rev-vdW-DF2//r2SCAN+rVV10 gives the reaction O-[C5H13O2Si]* + HfCl4 → O-HfCl3* + [C5H13O2Si]Cl at a full inhibitor layer of trimethoxy(propyl)silane (bound by Si(nPr)(OMe)3 + H* → SiC5H13O2* + CH4O; 2.8 per nm²), less one molecule per cell, on amorphous SiO$_{2}$ surface bearing 4.1 OH groups per nm² (1.45 nm² supercell) (remark: not checked against measurements; one patch of a glass that a learned potential made; the separated products may be too high; the slab has a lower form) an E(separated products) − E(separated reactants) of -0.05 eV.
rev-vdW-DF2 gives dissociation of adsorbed cyclo[C(CH$_{2}$CH$_{3}$)CH$_{2}$CH$_{2}$CH$_{2}$CH] into cyclo[C(CH$_{2}$CH$_{3}$)CH$_{2}$CH$_{2}$CHCH]* and H* on Mo(110) (remark: not checked against measurements) a reaction energy E$_{rxn}$, non-interacting separate adsorbates of -0.52 eV.